A C atom (in C12H31N4W; bonded to 3 H and N; 0.9 Å above the adsorbate-free surface's top heavy atom) of reacted W(NtBu)2(NMe2)2 (turned into C12H31N4W (with H from the slab, on O)) on amorphous Al2O3 with 7.2 OH per nm² (coverage 0.45 per nm²) was studied in PBEsol ΔSCF on r2SCAN+rVV10 geometries (remark: its lab check passed, but had no case like this; one small patch, and a learned potential made the glass; the surface is metastable, as it has a lower form; other products may be lower), where its core-level C 1s binding energy (from the vacuum level of the adsorbate-free surface, calibrated to one measured line) equals 291.41 eV.